First-principles data

Compound, Symmetry, System, Functional, Remark, Result, experimental value
orthorhombic Fe-Pt-Ni compound Fe7Pt8Ni, Cmmm, -1% biaxial strain in the (001) plane, EAM (force field), -, elastic strain energy 2.278 meV atom⁻¹; average in-plane stress (tensile positive) -2.809 GPa, -
monoclinic Cd3SeTe2, Cm, +0.5% uniaxial strain along [001], MACE-MPA-0 (machine-learned potential), -, elastic strain energy 0.054 meV atom⁻¹; applied uniaxial stress (σ > 0 for tension) 0.102 GPa, -
monoclinic RhSr4SbO8, C2/m, -, DFT-PBEsol, -, distance from antimony to the closest atom in its first coordination shell 1.973 angstrom; distance from antimony to the furthest atom in its first coordination sphere 2.001 angstrom, -
monoclinic Sn4S3Se5, Cm, -1.5% biaxial strain in the (010) plane, DFT (LDA), -, volume 23 Å3/atom, -
rutile-type RuO2, -, -, DFT-r2SCAN, without LO-TO splitting, highest optical phonon frequency at Γ 711 cm-1, "highest zone-centre phonon 716 cm⁻¹ (rutile, single crystal, B2g, highest of Raman-active modes only, Raman scattering)"
tetragonal In2O2BrI, P4mm, -, r2SCAN+D3(BJ), -, computed minimum vertical band gap 0.974 eV, -
monoclinic Sn2Ge2STe3, Cm, +1% biaxial strain in the (010) plane, DFT-PBE, -, distance from tin to the furthest atom in its first coordination sphere 3.385 angstrom; strain component in the direction normal to (010) -0.494 %, -
antiperovskite Na3OI, -, "+2.4% biaxial strain in the (001) plane, other dimensions held", SevenNet-0 (machine-learned potential), -, elastic strain energy 5.730 meV atom⁻¹; average in-plane stress (tensile positive) 1.684 GPa, -